## wurtzite aluminium phosphide (10-10) surface, slab thickness = 6.7 Å
HSE06 hybrid DFT results
VBM depth below vacuum: 6.24 eV

## rhombohedral potassium niobium oxide, Zr incorporated on the Nb sublattice (Zr_Nb), on 1 of 7 sublattice sites
GGA-PBE results
net spin magnetisation per cell: 0.998 μB
largest on-site spin moment: 0.065 μB

## antiperovskite Ca3PbO, Cl incorporated on the O sublattice (Cl_O), on 1 of 7 sublattice sites
SevenNet-l3i5+D3(BJ) (machine-learned potential) results
substitution energy: 2.99 eV

## B1 lead(II) telluride, As incorporated on the Te sublattice (As_Te), on 1 of 16 sublattice sites
GGA-PBE results
remark: doubtful: the moment doesn't fit the electron count, so bands are partly filled on this k-mesh
net spin magnetisation per cell: 0.616 μB
largest on-site spin moment: 0.072 μB

## trigonal SnPtSe4 (space group P-3m1), neutral antisite Sn on the Se sublattice (Sn_Se) (next to 3 Pt), vs. pure elements, 24 atoms/cell
r2SCAN+D3(BJ) results
formation energy E_f: 0.79 eV

## orthorhombic PtNiSi2 (010) surface (space group Pmc2_1), slab thickness = 5.9 Å
optB88-vdW results
E_vac − E_F: 4.73 eV

## orthorhombic Y4HfZrO10 (space group Amm2)
HSE06 hybrid DFT results
theoretical bandgap energy: 5.83 eV

## monoclinic Te8S (100) surface (space group C2), slab thickness = 3.7 Å
GGA-PBE results
electron affinity (EA): 3.65 eV